Calculated properties

Rb4Pt3S5 (Fmmm), temperature: 600
functional: Boltzmann equation in r2SCAN
mean lattice thermal conductivity at 600 K by the Boltzmann equation in r2SCAN: 0.62 W/(m K)
lattice thermal conductivity in its worst direction at 600 K by the Boltzmann equation in r2SCAN: 0.33 W/(m K)
ratio of the best direction's lattice thermal conductivity to the worst's at 600 K by the Boltzmann equation in r2SCAN: 3.06
mean width of the phonons, as a share of their frequency, at 600 K by the Boltzmann equation in r2SCAN: 6.83 %
share of the lattice thermal conductivity that is tunnelling between modes at 600 K by the Boltzmann equation in r2SCAN: 40.63 %